formula, system, method, remark, result
"Ru(0001)-p(2×2)-O (θ = 1/4, hcp sites)", "Cl atom (bonded to 3 Ru of the surface) of reacted SiMe2Cl2 (split into C2H6ClSi (on O and Ru) and Cl (on Ru)), surface concentration Γ = 0.99 nm⁻²", RPBE ΔSCF on r2SCAN+rVV10 geometries, "its lab check passed, but had no case like this; other products may be lower", Cl 2p3/2 core-level binding energy relative to E_F (calibrated against one experimental peak) 198.62 eV
clean (110) surface of RuAl, "Cl atom (in ClSi; bonded to Si) of reacted SiCl2 (split into ClSi (on Al and Ru) and Cl (on Al and Ru)), surface concentration Γ = 1.00 nm⁻²", RPBE ΔSCF on r2SCAN+rVV10 geometries, "its lab check passed, but had no case like this; other products may be lower", Cl 2p3/2 core-level binding energy relative to E_F (calibrated against one experimental peak) 199.00 eV
clean anatase TiO2(101) surface, "Cl atom (in Cl3MoO; bonded to Mo, and to Ti of the surface) of reacted MoOCl4 (split into Cl3MoO (on O and Ti) and Cl (on Ti)), surface concentration Γ = 0.86 nm⁻²", PBEsol ΔSCF on r2SCAN+rVV10 geometries, "its lab check passed, but had no case like this; other products may be lower", "Cl 2p3/2 binding energy (referenced to the vacuum level of the adsorbate-free surface, calibrated to one measured line) 203.96 eV"
non-crystalline Al2O3 carrying 7.2 fluorine atoms per nm² of surface, "Cl atom (bonded to B) of intact adsorbed BCl3, surface concentration Γ = 0.90 nm⁻²", r2SCAN ΔSCF on r2SCAN+rVV10 geometries, "its lab check passed, but had no case like this; one small patch, and a learned potential made the glass; the surface is metastable, as it has a lower form; partly dissociated, with a bond stretched by over 18%; at best metastable, as a reacted form is lower; a bond of the surface opens", "Cl 2p3/2 binding energy (referenced to the vacuum level of the adsorbate-free surface, calibrated to one measured line) 205.60 eV"